Task: estimate the r²SCAN+rVV10//PBE0-D3(BJ) result for the gas-phase reaction Al(CH3CH(CH2)CH3)2(N(CH3)2) → AlH(CH3CH(CH2)CH3)(N(CH3)2) + CH3C(CH2)CH3 (remark: the same calculation in ωB97M-V missed its lab check).
Answer: reaction enthalpy at 298 K 106.0 kJ/mol

Task: estimate the r²SCAN-D4//PBE0-D3(BJ) result for the gas-phase reaction RhCp(cod) + H2 → RhH(cod) + CpH (cod: 1,5-cyclooctadiene) (remark: not checked against measurements).
Answer: reaction enthalpy at 298 K 206.7 kJ/mol

Task: estimate the ωB97M-V//ωB97X-D3(BJ) result for the oxidative addition step Rh(acac)(CO) (g) + HI (g) → RhH(acac)I(CO) (g) (acac: acetylacetonate) (remark: this method missed its lab check on transition metals' reaction enthalpies).
Answer: enthalpy of reaction at 298 K -153.0 kJ/mol, Gibbs free energy of reaction at 100 °C and 1 bar -97.5 kJ/mol, Gibbs free energy of reaction at 200 °C and 1 bar -82.2 kJ/mol, Gibbs free energy of reaction at 300 °C and 1 bar -66.9 kJ/mol and Gibbs free energy of reaction at 400 °C and 1 bar -51.7 kJ/mol

Q: What does optB88-vdW//PBE0-D3(BJ) give for the gas-phase reaction BH2OCH(CH2N(CH3)2)(CH3) → CH3N(CH3)CH2CHCH2 + BH2OH (remark: not checked against measurements)?
A: The reaction enthalpy at 298 K is 106.1 kJ/mol.

Task: estimate the ωB97M-V//ωB97X-D3(BJ) result for the gas-phase protolysis IrCp(CO)2 + HI → IrI(CO)2 + CpH (remark: this method missed its lab check on transition metals' reaction enthalpies).
Answer: enthalpy of reaction at 298 K 85.1 kJ/mol, Gibbs free energy of reaction at 100 °C and 1 bar 69.6 kJ/mol, Gibbs free energy of reaction at 200 °C and 1 bar 65.7 kJ/mol, Gibbs free energy of reaction at 300 °C and 1 bar 62.0 kJ/mol and Gibbs free energy of reaction at 400 °C and 1 bar 58.5 kJ/mol

Task: estimate the PBE0-D3(BJ) result for the gas-phase reaction BHI2 → BI + HI (remark: not checked against measurements).
Answer: reaction enthalpy at 298 K 356.6 kJ/mol and reaction entropy change, ΔSr, at 298 K and 1 bar 133 J/(mol K)

Task: estimate the PW6B95-D3(BJ)//ωB97X-D3(BJ) result for the gas-phase reaction Al(CH3CH(CH3)O)(CH3)2 + Si(O)(OSiH3)3 → Al(CH3C(CH3)O)(CH3)2 + Si(OH)(OSiH3)3 (second reactant: a molecular model of a non-bridging oxygen, which is an Si-O radical; surface modeled: silica) (remark: not checked against measurements; the pair has a much lower bound form, so the molecule may stay on the site instead).
Answer: enthalpy of reaction at 298 K -124.5 kJ/mol

Q: What does PBE0-D3(BJ)//ωB97X-D3(BJ) give for the gas-phase abstraction pathway from TiBr₄ + SiH₃ to TiBr₃ + SiH₃Br (remark: the same calculation in ωB97M-V missed its lab check on transition metals' reaction enthalpies)?
A: The enthalpy of reaction at 298 K is -80.3 kJ/mol.

Q: What does r²SCAN-D4//ωB97X-D3(BJ) give for the bimolecular gas-phase exchange Nb(CH₃O)₅ + Al(CH₃)₃ → Nb(CH₃O)₄(CH₃) + Al(CH₃O)(CH₃)₂ (remark: not checked against measurements)?
A: The enthalpy of reaction at 298 K is -3.0 kJ/mol.

Task: estimate the RPBE//PBE0-D3(BJ) result for the gas-phase reaction CH3CN → CH2CN + H.
Answer: reaction enthalpy at 298 K 370.0 kJ/mol

Q: What does PW6B95-D3(BJ)//ωB97X-D3(BJ) give for the gas-phase reaction SiCl(CH3)3 + Si(O)(OSiH3)2 → Si(CH3)3(OSiCl(OSiH3)2) (second reactant: a molecular model of a silanone, which is an Si=O; surface modeled: silica) (remark: not checked against measurements)?
A: The enthalpy of reaction at 298 K is -303.6 kJ/mol.

Task: estimate the PBE0-D3(BJ) result for the gas-phase reaction PdCp(allyl) + H2 → Pd(allyl)H + CpH (remark: not checked against measurements).
Answer: reaction enthalpy at 298 K 128.4 kJ/mol and ΔS(298 K, 1 bar) for the reaction 64 J/(mol K)